MACE-MPA-0+D3(BJ) (machine-learned potential) run on orthorhombic GaIn2P3 (Imm2) finished: V/N = 24.0 Å³ per atom
DFT-PBEsol run on rhombohedral CdPbSSe (R3m), Sb_Pb center, 1 in 7 (remark: doubtful) finished: energy of substitution = 1.04 eV